Mo₂BSi in P6₃/mmc / PBEsol / formation enthalpy: -0.4 eV atom⁻¹
AgCuGa₂S₂Te₂ in C2 / SevenNet-l3i5 (machine-learned potential) / Debye temperature from elastic constants: 206.2 K